DFT results

r²SCAN gives F on Si's site in diamond cubic Si [Fd-3m] (charge +1, F relaxed off the site) (remark: rough, as an atom is too loosely held to be harmonic) a minimum principal value of the onsite force-constant tensor Φ_ii of the fluorine atom of 1.3 eV/Å², an on-site IFC of F (intermediate axis) of 1.3 eV/Å² and a largest eigenvalue of the on-site force-constant matrix of F of 21.3 eV/Å².
GGA-PBEsol gives F on O's site in wurtzite ZnO [P63mc] (charge +1) a minimum principal value of the onsite force-constant tensor Φ_ii of the fluorine atom of 3.9 eV/Å², an on-site IFC of F (intermediate axis) of 4.2 eV/Å² and a largest eigenvalue of the on-site force-constant matrix of F of 4.2 eV/Å².
HSE06 gives F_As in zinc-blende AlAs [F-43m, cubic] (q = +2, F displaced from the lattice site after relaxation) a minimum principal value of the onsite force-constant tensor Φ_ii of the fluorine atom of 2.8 eV/Å², an on-site IFC of F (intermediate axis) of 3.7 eV/Å² and a largest eigenvalue of the on-site force-constant matrix of F of 5.9 eV/Å².